compound	system	theory	remark	result
amorphous Al3O3N	reaction Al-O + HBr → Al-Br + H-O of one molecule with one Al-O bond, at one 1.84 Å bond picked as typical, with the attacked Al bonded to 4 O and 1 N, and the leaving O to 3 Al at angles of 95° and 122° to the bond, before the molecule comes	r²SCAN+rVV10	a learned potential made the glass	Bader charge of the attacked Al 2.49 e; Bader charge of the leaving O -1.67 e
a-MgAl2O4	reaction Al-O + HF → Al-F + H-O of one molecule with one Al-O bond, at one 1.84 Å bond picked for a low transition state, with the attacked Al bonded to 5 O, and the leaving O to 2 Al and 1 Mg at angles of 94° and 141° to the bond, with the molecule beside it, before it reacts	r²SCAN+rVV10	a learned potential made the glass	Bader charge of the attacked Al 2.49 e; Bader charge of the leaving O -1.64 e; Bader charge of the molecule's F -0.82 e; Bader charge of the transferred H 0.74 e
amorphous Al2SiO5	reaction Al-O + H2 → Al-H + H-O of one molecule with one Al-O bond, at one 1.92 Å bond picked for a low transition state, with the attacked Al bonded to 5 O, and the leaving O to 3 Al at angles of 124° and 127° to the bond, before the molecule comes	r²SCAN+rVV10	a learned potential made the glass	Bader charge of the attacked Al 2.51 e; Bader charge of the leaving O -1.66 e